We ran r2SCAN+D3(BJ) on a neutral Mo vacancy in TaMoS3Se (P3m1) (24-atom cell) (remark: doubtful) and found that its electronic density of states near the Fermi level (within about 0.4 eV) is 0.653 states/eV per atom.
We ran PET-OMat-S (machine-learned potential) on AlCoCu (No. 107) and found that its atomic volume is 11.9 Å3/atom.
When ClF7I3Sb (No. 1) is calculated with PBE+D3(BJ), the formation energy is -1.55 eV/atom.
When neutral V_Ga in GaPbTa6 (No. 200) (32-atom simulation cell) is calculated with DFT-PBE, the average outward relaxation of the first-neighbor shell around the defect is 0.114 angstrom and the largest displacement of a host atom is 0.130 angstrom.